DFT results

| Compound | Symmetry | Case | Functional | Remark | Result |
|---|---|---|---|---|---|
| strontium selenate (SrSeO4) | No. 88 | (001) face, 6.1 Å film | GGA-PBEsol | - | surface energy 0.40 J/m² |
| RhAg8 | No. 139 | (001) face, 8.1 Å film | r²SCAN | - | work function 4.38 eV |
| Zr2Ti3Ni2 | No. 12 | (110) face, 14.3 Å film | HSE | doubtful: it includes the strain energy of another functional's geometry | surface energy 2.36 J/m² |
| In3Se4 | No. 166 | Ta-on-In substitution (TaIn) (6-fold site), 8.33% Ta | optB86b-vdW | - | density of states within about 0.4 eV of the Fermi level 0.352 states/eV per atom |
| Y4CBi2 | No. 69 | - | HSE | - | volume 26.5 Å³ per atom |
| Bi2OS2 | No. 12 | ultrathin sheet, 1 layer | rVV10 | - | cleavage energy 0.49 J/m² |
| GaAl4BN6 | No. 143 | neutral B-site vacancy (VB), 72-atom cell | HSE | - | calculated widest gap near the Fermi level 2.742 eV; calculated gap between filled and empty levels 1.486 eV; net spin moment of the cell 3 μB; largest spin moment on one atom 0.565 μB |
| Ta2MoCo9 | P-3m1 | (0001) surface, 6.2 Å film | EAM (force field) | - | surface energy 2.22 J/m² |
| NiIn3 | No. 136 | (100) face, 6.8 Å film | GGA-PBEsol | - | surface energy 0.90 J/m² |
| BaScAsO5 | No. 15 | neutral O-site vacancy (VO) (site 2 of 3), 32-atom cell, from the pure elements | GGA-PBEsol | - | formation energy 2.84 eV |
| Nb3MoCo3 | No. 183 | - | PET-OMat-S (machine-learned potential) | - | formation energy -0.11 eV per atom |
| Nb4V2Mo3 | No. 164 | (10-10) face, 7.8 Å film | HISS | doubtful: it includes the strain energy of another functional's geometry | surface energy 2.99 J/m² |
| Ir8Pt | I4/mmm | - | HSE | - | density of states within about 0.2 eV of the Fermi level 0.803 states/eV per atom |
| CsLiFeS2 | Cmme | Br substituting for S, 1 in 12 | HISS | - | calculated widest gap near the Fermi level 2.082 eV; calculated gap between filled and empty levels 2.082 eV; net spin moment of the cell 23 μB; largest spin moment on one atom 3.571 μB |
| Cr2MnZnF8 | C2/m | (100) surface, 3.4 Å film | HISS | not the ground state | largest spin moment on one atom 4.380 μB |
| Ti2VCN2 | No. 139 | - | r²SCAN | - | formation energy -1.49 eV per atom |
| zinc metagermanate (ZnGeO3) | No. 62 | In-on-Ge substitution (InGe), 1 in 8 | WC | doubtful: it includes the strain energy of another functional's geometry | substitution energy 2.26 eV |
| Hf2Ir | No. 139 | (100) face, 6.5 Å film | LDA | - | density of states within about 0.2 eV of the Fermi level 1.004 states/eV per atom |
| CuPtBiS3 | No. 19 | Cd-on-Cu substitution (CdCu), 25% Cd | WC | - | calculated widest gap near the Fermi level 0.443 eV; calculated gap between filled and empty levels 0.000 eV |
| Ba2Pd4SnSb3 | No. 115 | neutral Sb-site vacancy (VSb) (4-fold site), 30-atom cell | r²SCAN | - | mean outward shift of the defect site's first shell of neighbours 0.137 Å; largest shift of a host atom 0.143 Å |
| CaB2S4 | Cccm | Sc substituting for Ca, 1 in 6 | LDA | - | net spin moment of the cell 0.901 μB; largest spin moment on one atom 0.470 μB |
| La2InGe | Amm2 | neutral In-on-La antisite (next to 3 Ge and 4 In), 28-atom cell | GGA-PBEsol | - | density of states within about 0.4 eV of the Fermi level 0.830 states/eV per atom |
| Zr2Sn3S7Se3 | No. 1 | - | r²SCAN+D3(BJ) | - | lattice constant a 3.710 Å; lattice constant b 8.836 Å; lattice constant c 11.52 Å |
| ordered Ga0.5Al0.5As0.5Sb0.5 | No. 160 | (11-20) face, 10.4 Å film | r²SCAN+D4 | - | ionization potential 5.07 eV |